Calculated properties

1. the aqueous equilibrium [NbO(OH)4(H2O)]⁻ + C2H4O2 ⇌ [NbO(C2H3O2)(OH)3(H2O)]⁻ + H2O, ligand, in any protonation state: acetate: ωB97M-V/SMD//B3LYP-D4 with no outer waters (remark: not checked against measurements, and ωB97M-V/SMD's mean absolute error on binding constants is 8.1 log units) common logarithm of the reaction equilibrium constant at 25 °C 5.1, standard Gibbs energy of reaction (Δ$_{r}$G°) at 25 °C -29.0 kJ/mol
2. ligand-exchange equilibrium [SiO(OH)$_{3}$]⁻ + C$_{2}$H$_{5}$NO$_{2}$ ⇌ [Si(C$_{2}$H$_{3}$NO$_{2}$)(OH)$_{3}$]⁻ + H$_{2}$O in water, ligand, in any protonation state: acetohydroxamate: LC-ωPBE-D3(BJ)/SMD//B3LYP-D4 with no outer waters (remark: not checked against measurements, and ωB97M-V/SMD's mean absolute error on binding constants is 8.1 log units) common logarithm of the reaction equilibrium constant at 25 °C 3.5
3. binding of H$_{2}$NSO$_{3}$⁻ to [Hf(OH)$_{4}$(H$_{2}$O)$_{2}$] in water with uptake of one H⁺ to form [Hf(H$_{2}$NSO$_{3}$)(OH)$_{3}$(H$_{2}$O)$_{2}$] and H$_{2}$O, ligand, in any protonation state: sulfamate: ωB97M-V/SMD//B3LYP-D4 with no outer waters and a literature proton hydration energy (remark: not checked against measurements, and ωB97M-V/SMD's mean absolute error on binding constants is 8.1 log units) common logarithm of the reaction equilibrium constant at 25 °C 4.7, standard Gibbs energy of reaction (Δ$_{r}$G°) at 25 °C -26.7 kJ/mol
4. binding of H$_{2}$PO$_{2}$⁻ to [Hf(OH)$_{4}$(H$_{2}$O)$_{2}$] in water with uptake of one H⁺ to form [Hf(H$_{2}$PO$_{2}$)(OH)$_{3}$(H$_{2}$O)$_{2}$] and H$_{2}$O, ligand, in any protonation state: hypophosphite: ωB97M-V/SMD//B3LYP-D4 with 12 explicit outer waters (remark: not checked against measurements, and ωB97M-V/SMD's mean absolute error on binding constants is 1.8 log units) common logarithm of the reaction equilibrium constant at 25 °C 7.9, standard Gibbs energy of reaction (Δ$_{r}$G°) at 25 °C -45.3 kJ/mol
5. the aqueous equilibrium [ZrF2(OH)2(H2O)2] + HF + H2O ⇌ [ZrF3(OH)(H2O)4]: DLPNO-CCSD(T)/CBS//B3LYP-D4 plus ωB97M-V/SMD solvation with no outer waters (remark: not checked against measurements, and ωB97M-V/SMD's mean absolute error on binding constants is 8.1 log units) common logarithm of the reaction equilibrium constant at 25 °C 3.7
6. the aqueous equilibrium [SbCl(OH)3]⁻ + Cl⁻ + H⁺ ⇌ [SbCl2(OH)2]⁻ + H2O: LC-ωPBE-D3(BJ)/SMD//B3LYP-D4 with no outer waters and a literature proton hydration energy (remark: not checked against measurements, and ωB97M-V/SMD's mean absolute error on binding constants is 8.1 log units) common logarithm of the reaction equilibrium constant at 25 °C 11.5
7. the aqueous equilibrium [TiO(H2O)5]²⁺ + C3H4O4 ⇌ [TiO(C3H4O4)(H2O)4]²⁺ + H2O, ligand, in any protonation state: malonate: PBE0-D3(BJ)/SMD//B3LYP-D4 with no outer waters (remark: not checked against measurements, and ωB97M-V/SMD's mean absolute error on binding constants is 8.1 log units) common logarithm of the reaction equilibrium constant at 25 °C -1.7
8. aqueous-phase ligand exchange between [As(OH)$_{3}$] and H$_{3}$PO$_{4}$ yielding [As(H$_{2}$PO$_{4}$)(OH)$_{2}$] + H$_{2}$O, ligand, in any protonation state: phosphate: PBE0-D3(BJ)/SMD//B3LYP-D4 with 12 explicit outer waters (remark: not checked against measurements, and ωB97M-V/SMD's mean absolute error on binding constants is 1.8 log units; a structure keeps a stray imaginary mode) common logarithm of the reaction equilibrium constant at 25 °C -4.2